Simulation summary

Formula; Symmetry; Functional; DOS within ~0.2 eV of EF [states/eV per atom]
Mg4AgAl; I422, #97; DFT (LDA); 0.419